* (0 1 0) ordered Cs0.4Li0.6At surface in C2/m, #12, film thickness 7.2 Å: PBEsol surface energy 0.15 J m-2
* Ba2SrCa in P4mm, neutral Ba-on-Ca antisite, 32-atom cell: r²SCAN electronic density of states near the Fermi level (within about 0.4 eV) 1.336 states/eV per atom
* HfTa2SnSe8 in P2/m, neutral Ta interstitial, 36-atom cell, from the pure elements: HSE06+D3(BJ) (remark: doubtful: it includes the strain energy of another functional's geometry) E_f -0.37 eV
* (1 0 0) CaMgGe surface in Pnma, #62, film thickness 7.4 Å: r²SCAN surface energy 0.90 J m-2
* (11-20) Y2CS surface in P6_3/mmc, #194, film thickness 7.3 Å: HSE06 valence band maximum below the vacuum level 3.58 eV
* Cs3RbNa2As2 in P3m1, #156: PBEsol calculated energy band gap 0.30 eV
* B6PAs3Sb2 in P3m1, #156, substitutional selenium impurity at the arsenic site (Se_As) (site 1 of 3), sublattice concentration 1/12: BEEF-vdW (remark: doubtful: it includes the strain energy of another functional's geometry) energy of substitution 1.70 eV
* SrZnOTe in P6_3mc, #186: N12 calculated energy band gap 1.89 eV
* Ag2IrF6 in P-31m, Co substituting for Ag, 1 in 6: N12 electronic density of states near the Fermi level (within about 0.4 eV) 0.634 states/eV per atom, spin polarization near the Fermi level -45.65 %, total magnetic moment per cell 5 μB, maximum local spin moment 2.588 μB
* Sr2Zn4GaSn3 in P-4m2, #115, substitutional antimony impurity at the tin site (Sb_Sn) (4-fold site), sublattice concentration 1/12: r2SCAN+D3(BJ)-ATM electronic density of states near the Fermi level (within about 0.4 eV) 0.228 states/eV per atom
* PdNi3GeSi3 in R3, #146, substitutional silver impurity at the palladium site (Ag_Pd), sublattice concentration 1/4: r²SCAN a 6.459 angstrom, unit-cell edge length c 8.308 angstrom, mean distance between the dopant and its 13 nearest neighbours 2.717 angstrom, relative change in mean atomic volume 1.356 %
* CaAlB3O7 in Cmme, #67, substitutional cadmium impurity at the aluminum site (Cd_Al), sublattice concentration 1/4: LDA total magnetic moment per cell 1 μB, maximum local spin moment 0.151 μB